Computed values

ZnHgCdTe₃ (space group P3m1, no. 156) (-1.2% equibiaxial strain in (0001)) was studied in PET-MAD-S 1.6 (machine-learned potential) (remark: without LO-TO splitting), where its top optical phonon equals 183 cm⁻¹.

NaHHf2O5 (space group Cm) was studied in optB88-vdW, where its calculated smallest direct gap equals 2.976 eV.

Within PBE+D3(BJ), NbSbI (space group P3m1, no. 156) (lattice parameters set to NbAsI values) is found to have a calculated band gap of 0.00 eV.

Within rSCAN, ZrTiS4 (space group P-4m2) (at 8 GPa) is found to have a calculated smallest direct gap of 0.545 eV.

Within PET-MAD-S 1.6+D3(BJ) (machine-learned potential), Ga₄TeSe₂S (space group P3m1, no. 156) is found to have a shear modulus (Hill average) of 19.99 GPa, a Young's modulus (Hill average) of 49.56 GPa, an elastic constant C11 of 93.50 GPa, an elastic constant C12 of 24.46 GPa, an elastic constant C13 of 10.35 GPa and an elastic constant C33 of 38.89 GPa.

Within GGA-PBE, AlGaInP₃ (space group Imm2, no. 44) (+3% equibiaxial strain in (001)) is found to have a hole mass (harmonic mean over directions) of 0.245 m_e, an energy relative to the unstrained cell of 13.23 meV/atom and a mean in-plane stress, positive in tension of 3.067 GPa.

La2FeAlO6 (space group P4/mmm) (at 20 GPa) was studied in r²SCAN (remark: doubtful), where its net moment equals 0.23 μB per atom.

Within GGA-PBEsol, SnPbOF₂ (space group Pmmn, no. 59) is found to have a volume of 17.7 Å³ per atom.

Measurements on unstrained Ga0.5In0.5P (CuPt-ordered, R3m) find a band gap of 1.85 eV (298 K, ordered alloy, smallest gap observed). Within mBJ, CuPt-ordered InGaP2 (space group R3m) (+0.75% biaxial strain in the (0001) plane) is found to have a calculated smallest direct gap of 1.447 eV.

Y2NBr3 (space group Ibam) (at 3 GPa) was studied in r²SCAN, where its volume equals 23.2 Å³ per atom.

Within PBE+D3(BJ), SnSSe (space group P-3m1) (+0.5% biaxial strain in the (0001) plane) (remark: doubtful) is found to have a hole mass (harmonic mean over directions) of 0.689 m_e.

Ti₂WHf₂N₅ (space group Imm2, no. 44) was studied in LDA, where its density of states within about 0.2 eV of the Fermi level equals 0.472 states/eV per atom.

Within revPBE, Bi₂VSr (space group I4/mmm, no. 139) (-0.5% equibiaxial strain in (001)) is found to have a density of states within about 0.2 eV of the Fermi level of 0.460 states/eV per atom, a spin polarisation near the Fermi level of 66.13 % and a largest spin moment on one atom of 2.873 μB.

MgSb (space group Pbca, no. 61) was studied in PET-OMat-S (machine-learned potential), where its volume equals 29.0 Å³ per atom.

LaFe4P12 (space group Im-3) was studied in WC (remark: doubtful), where its density of states within about 0.4 eV of the Fermi level equals 0.292 states/eV per atom.

Within r²SCAN, SnGe (space group R3m) is found to have a density of states within about 0.2 eV of the Fermi level of 0.079 states/eV per atom.

Within r²SCAN, Zn5S4Se (space group Imm2) is found to have an energy of formation of -0.95 eV per atom.

Within PET-MAD-S 1.6 (machine-learned potential), La₂NP (space group R-3m, no. 166) is found to have a bulk modulus of 95 GPa.

Within PBE+D3(BJ), Ta₂Hf₃S₂Se₈ (space group Cm, no. 8) (+2% (010) biaxial strain, out-of-plane dimension fixed) is found to have a mean distance to the nearest neighbour of 2.587 Å, a shortest distance from Hf to its first shell of neighbours of 2.517 Å and a longest distance from Hf to its first shell of neighbours of 2.738 Å.

carbon dioxide (space group P6₂22, no. 180) was studied in HSE, where its calculated smallest direct gap equals 8.679 eV.

MnB₃O₆ (space group Ibam, no. 72) was studied in PBE+U, where its largest spin moment on one atom equals 4.530 μB.

Within GGA-PBE, GaSc₂Y₂N₅ (space group I4/mmm, no. 139) is found to have a volume of 12.7 Å³ per atom.

Within GGA-PBE, ordered Ta₀.₂₅Nb₀.₇₅N (space group Pmm2, no. 25) (uniaxial strain ε = -1.5% along [010]) is found to have an energy relative to the unstrained cell of 5.223 meV/atom and a uniaxial stress, positive in tension of -10.09 GPa.

Within GFN1-xTB (tight binding), Si₂CGe (space group P-4m2, no. 115) is found to have a volume of 16.3 Å³ per atom.

Within PET-OMat-S (machine-learned potential), MgCdSSe (space group Cm, no. 8) is found to have a bulk modulus of 49 GPa.

Within SevenNet-l3i5 (machine-learned potential), CoTiLa₂S₆ (space group Fm-3m, no. 225) is found to have a volume of 19.8 Å³ per atom.

Within GGA-PBE, HfSiC₂ (space group P3m1, no. 156) is found to have a calculated band gap of 0.90 eV.

A sheet of MoS2 (-2.4% biaxial strain in its plane) was studied in RPBE (remark: doubtful), where its mean electron mass equals 0.80 electron masses.

MoCrN₂ (space group Pmm2, no. 25) (-1% equibiaxial strain in (001)) was studied in GGA-PBE, where its volume equals 9.1 Å³ per atom.

Al₅GaP₆ (space group Cm, no. 8) (uniaxial strain ε = -2.4% along [010]) was studied in SevenNet-0 (machine-learned potential), where its volume equals 20.7 Å³ per atom.

Zn₂CdSTe₂ (space group Cm, no. 8) was studied in r²SCAN, where its lattice constant a equals 14.12 Å, its lattice constant b equals 4.231 Å, its lattice constant c equals 6.002 Å, its density equals 5.397 g/cm³, its mean distance to the nearest neighbour equals 2.487 Å and its β of the conventional cell equals 114.4 °.

WMoBi2Br2 (space group P-6m2) was studied in rev-vdW-DF2, where its density equals 9.956 g/cm³, its mean distance to the nearest neighbour equals 2.791 Å, its lattice constant a equals 3.316 Å, its lattice constant c equals 15.02 Å and its mean distance from the Bi site to its 3 nearest neighbours equals 2.910 Å.